DFT results

Compound & Symmetry & System & Method & Remark & Result \\
\hline
HfRuGe & P-62m & r2SCAN structure & r²SCAN + Boltzmann transport with a constant mean free path & this method missed its lab check; so anisotropic that a polycrystal's value can lie far from the mean & 1/(e·abs(mean RH)) at 295 K 0.703 ×10²² cm⁻³ \\
Ba2N & R-3m & r2SCAN structure & r²SCAN + Boltzmann transport with a constant mean free path & this method missed its lab check; without dispersion, so weakly bound layers or chains may lie too far apart; so anisotropic that a polycrystal's value can lie far from the mean & 1/(e·abs(mean RH)) at 295 K 0.490 ×10²² cm⁻³; ratio of Hall mobility to mean free path (in nm) at 295 K 3.26 cm2/V·s \\
Ca4In2N & I41/amd & r2SCAN structure & r²SCAN + Boltzmann transport with a constant mean free path & this method missed its lab check; so anisotropic that a polycrystal's value can lie far from the mean & 1/(e·abs(mean RH)) at 295 K 0.441 ×10²² cm⁻³; ratio of Hall mobility to mean free path (in nm) at 295 K 3.79 cm2/V·s \\
CaGa4 & I4/mmm & r2SCAN structure & PBEsol + Boltzmann transport with a constant mean free path & the same calculation in r2SCAN missed its lab check; so anisotropic that a polycrystal's value can lie far from the mean & 1/(e·abs(mean RH)) at 295 K 3.33 ×10²² cm⁻³; ratio of Hall mobility to mean free path (in nm) at 295 K 0.906 cm2/V·s \\
CsCl-type MgAu & - & r2SCAN structure & r²SCAN + SOC + Boltzmann transport with a constant mean free path & the same calculation in r2SCAN missed its lab check & 1/(e·abs(mean RH)) at 295 K 23.1 ×10²² cm⁻³; ratio of Hall mobility to mean free path (in nm) at 295 K 0.301 cm2/V·s \\
Sc2Os5B4 & Pbam & r2SCAN structure, axes c < a < b & PBEsol + Boltzmann transport with a constant mean free path & the same calculation in r2SCAN missed its lab check; so anisotropic that a polycrystal's value can lie far from the mean & 1/(e·abs(mean RH)) at 295 K 0.635 ×10²² cm⁻³; ratio of Hall mobility to mean free path (in nm) at 295 K 2.19 cm2/V·s \\
NbIrSi & Pnma & r2SCAN structure, axes b < a < c & LAK + Boltzmann transport with a constant mean free path & the same calculation in r2SCAN missed its lab check & 1/(e·abs(mean RH)) at 295 K 1.67 ×10²² cm⁻³; ratio of Hall mobility to mean free path (in nm) at 295 K 0.779 cm2/V·s \\
HfP2 & Pnma & r2SCAN structure, axes b < a < c & LAK + Boltzmann transport with a constant mean free path & the same calculation in r2SCAN missed its lab check; the mean Hall coefficient's sign depends on the scattering that is assumed; so anisotropic that a polycrystal's value can lie far from the mean & 1/(e·abs(mean RH)) at 295 K 1.23 ×10²² cm⁻³; ratio of Hall mobility to mean free path (in nm) at 295 K 0.821 cm2/V·s \\
L12 LaSn3 & Pm-3m & r2SCAN structure & LAK + Boltzmann transport with a constant mean free path & the same calculation in r2SCAN missed its lab check & 1/(e·abs(mean RH)) at 295 K 7.58 ×10²² cm⁻³; ratio of Hall mobility to mean free path (in nm) at 295 K 0.876 cm2/V·s \\
LuPtP & P-6m2 & r2SCAN structure & LAK + Boltzmann transport with a constant mean free path & the same calculation in r2SCAN missed its lab check; the lattice has imaginary phonons at 295 K in one or more functionals & 1/(e·abs(mean RH)) at 295 K 1.88 ×10²² cm⁻³; ratio of Hall mobility to mean free path (in nm) at 295 K 1.95 cm2/V·s \\
LuHCl & R-3m & r2SCAN structure & LAK + Boltzmann transport with a constant mean free path & the same calculation in r2SCAN missed its lab check; without dispersion, so weakly bound layers or chains may lie too far apart; so anisotropic that a polycrystal's value can lie far from the mean & 1/(e·abs(mean RH)) at 295 K 0.0875 ×10²² cm⁻³; ratio of Hall mobility to mean free path (in nm) at 295 K 8.02 cm2/V·s \\
HfOs & Pm-3m & r2SCAN structure & r²SCAN + Boltzmann transport with a constant mean free path & this method missed its lab check & 1/(e·abs(mean RH)) at 295 K 1.10 ×10²² cm⁻³; ratio of Hall mobility to mean free path (in nm) at 295 K 2.03 cm2/V·s \\
Ca2Ir2Si & C2/c & r2SCAN structure, axes b < c < a & PBEsol + Boltzmann transport with a constant mean free path & the same calculation in r2SCAN missed its lab check; so anisotropic that a polycrystal's value can lie far from the mean & 1/(e·abs(mean RH)) at 295 K 1.19 ×10²² cm⁻³; ratio of Hall mobility to mean free path (in nm) at 295 K 1.36 cm2/V·s \\
klockmannite CuSe & P63/mmc & r2SCAN structure & HSE06 + Boltzmann transport with a constant mean free path & the same calculation in r2SCAN missed its lab check; so anisotropic that a polycrystal's value can lie far from the mean & 1/(e·abs(mean RH)) at 295 K 1.08 ×10²² cm⁻³; ratio of Hall mobility to mean free path (in nm) at 295 K 2.36 cm2/V·s \\
Ag2ScAl & Fm-3m & r2SCAN structure & HSE06 + Boltzmann transport with a constant mean free path & the same calculation in r2SCAN missed its lab check & 1/(e·abs(mean RH)) at 295 K 1.98 ×10²² cm⁻³; ratio of Hall mobility to mean free path (in nm) at 295 K 2.13 cm2/V·s \\
LiPtIn2 & Fm-3m & r2SCAN structure & r²SCAN + SOC + Boltzmann transport with a constant mean free path & the same calculation in r2SCAN missed its lab check & 1/(e·abs(mean RH)) at 295 K 2.32 ×10²² cm⁻³; ratio of Hall mobility to mean free path (in nm) at 295 K 2.13 cm2/V·s \\
Lu2Ni12As7 & P-6 & r2SCAN structure & HSE06 + Boltzmann transport with a constant mean free path & the same calculation in r2SCAN missed its lab check; so anisotropic that a polycrystal's value can lie far from the mean & 1/(e·abs(mean RH)) at 295 K 0.867 ×10²² cm⁻³; ratio of Hall mobility to mean free path (in nm) at 295 K 2.85 cm2/V·s \\
Zr9Ni11 & I4/m & r2SCAN structure & HSE06 + Boltzmann transport with a constant mean free path & the same calculation in r2SCAN missed its lab check & 1/(e·abs(mean RH)) at 295 K 0.799 ×10²² cm⁻³; ratio of Hall mobility to mean free path (in nm) at 295 K 2.73 cm2/V·s \\
Y3PbC & Pm-3m & r2SCAN structure & HSE06 + Boltzmann transport with a constant mean free path & the same calculation in r2SCAN missed its lab check & 1/(e·abs(mean RH)) at 295 K 0.784 ×10²² cm⁻³; ratio of Hall mobility to mean free path (in nm) at 295 K 3.73 cm2/V·s \\
LaPd & Cmcm & r2SCAN structure, axes a < c < b & r²SCAN + SOC + Boltzmann transport with a constant mean free path & the same calculation in r2SCAN missed its lab check & 1/(e·abs(mean RH)) at 295 K 8.82 ×10²² cm⁻³; ratio of Hall mobility to mean free path (in nm) at 295 K 0.572 cm2/V·s \\
SrPdAs & P63/mmc & r2SCAN structure & HSE06 + Boltzmann transport with a constant mean free path & the same calculation in r2SCAN missed its lab check; so anisotropic that a polycrystal's value can lie far from the mean; numerically unsure, as it hardly conducts in one direction & 1/(e·abs(mean RH)) at 295 K 0.996 ×10²² cm⁻³ \\
LaAu2Si2 & I4/mmm & r2SCAN structure & r²SCAN + Boltzmann transport with a constant mean free path & this method missed its lab check & 1/(e·abs(mean RH)) at 295 K 1.83 ×10²² cm⁻³; ratio of Hall mobility to mean free path (in nm) at 295 K 1.98 cm2/V·s \\
KCu4S3 & P4/mmm & r2SCAN structure & r²SCAN + Boltzmann transport with a constant mean free path & this method missed its lab check; so anisotropic that a polycrystal's value can lie far from the mean & 1/(e·abs(mean RH)) at 295 K 0.621 ×10²² cm⁻³; ratio of Hall mobility to mean free path (in nm) at 295 K 3.41 cm2/V·s \\
Sc2Pt3Si2 & Pbam & r2SCAN structure, axes c < a < b & HSE06 + Boltzmann transport with a constant mean free path & the same calculation in r2SCAN missed its lab check; the mean Hall coefficient's sign depends on the scattering that is assumed; so anisotropic that a polycrystal's value can lie far from the mean & 1/(e·abs(mean RH)) at 295 K 1.14 ×10²² cm⁻³; ratio of Hall mobility to mean free path (in nm) at 295 K 0.755 cm2/V·s \\